Computed values

tetragonal Zn$_3$Pd$_2$Ti in P4mm, no. 99
functional: r2SCAN
density of states within about 0.2 eV of the Fermi level: 0.440 states/eV per atom
spin polarisation near the Fermi level: -0.75 %
largest spin moment on one atom: 0.537 μB

tetragonal PdMn$_2$Zr$_3$ in P4/mmm, no. 123
functional: PBEsol
density of states within about 0.2 eV of the Fermi level: 0.570 states/eV per atom
shear modulus (Hill average): 46.20 GPa
Young's modulus (Hill average): 126.6 GPa
elastic constant C11: 285.8 GPa
elastic constant C12: 92.86 GPa
elastic constant C13: 112.2 GPa